InGaZnO4 in a low-density amorphous state at 5.53 g/cm³, O atom (neighbours Zn at 1.90 Å (which has 4 O), In at 2.09 Å (5 O), In at 2.10 Å (6 O); 2.92 Å from the defect) at an O vacancy (charge +1; the missing O was bonded to 2 In and 1 Zn; nearest metals In at 2.1 Å, In at 2.1 Å, Zn at 2.7 Å, Zn at 3.6 Å and Zn at 3.7 Å) | DFT (r2SCAN) (remark: not checked against measurements; a learned potential made the glass; it may ionize in a larger cell; this form is never the stable one in HSE06) | oxygen-17 isotropic hyperfine coupling (HFC) -60.7 MHz | principal value of A(¹⁷O) with the smallest magnitude -54.1 MHz | principal value of A(¹⁷O) with the second-largest magnitude -54.4 MHz | ¹⁷O hyperfine principal value (largest in magnitude) -73.7 MHz
amorphous ternary oxide containing indium and gallium in a mole ratio of 1 to 5, O atom (neighbours Ga at 1.88 Å (which has 4 O), Ga at 1.95 Å (4 O), In at 2.29 Å (7 O), In at 2.58 Å (5 O); 3.02 Å from the defect) at an O vacancy holding one H (charge 0; as H on metal; the missing O was bonded to 1 In and 2 Ga; nearest metals Ga at 1.9 Å, In at 2.1 Å, Ga at 2.1 Å, Ga at 3.1 Å and Ga at 3.6 Å) | HSE06 on r²SCAN geometries (remark: not checked against measurements; a learned potential made the glass; this form is never the stable one in HSE06) | oxygen-17 isotropic hyperfine coupling (HFC) -113 MHz | principal value of A(¹⁷O) with the smallest magnitude -96.0 MHz | principal value of A(¹⁷O) with the second-largest magnitude -96.0 MHz | ¹⁷O hyperfine principal value (largest in magnitude) -148 MHz